Computed values

formula	space group	case	functional	calculated direct band gap [eV]
LaTaO4	P-4m2	-	GW (G0W0@PBE)	3.964
GeSc$_{2}$SeTe$_{3}$	Imm2, orthorhombic	-	AM05	0.245
BiSbO$_{4}$	Cmmm, orthorhombic	uniaxial [010] strain of +0.8%	GW (G0W0@PBE)	2.743
Bi$_{3}$AlO$_{6}$	Cm, monoclinic	-	HSE06@PBE	2.775